Computed values

We ran r2SCAN-D4//ωB97X-D3(BJ) on the polar dissociation of an isolated SiH<sub>2</sub>FCl molecule to SiH<sub>2</sub>Cl⁺ and F⁻ by electron impact (remark: not checked against measurements) and found that its thermochemical threshold energy at 0 K is 11.17 eV.